Calculated properties

IrLaSi3(101) [I4mm] was studied in DFT-r2SCAN, where its surface formation energy equals 1.44 J/m^2.

Cs3BN2(100) [I4/mmm] was studied in r2SCAN+rVV10, where its surface formation energy equals 0.25 J/m^2.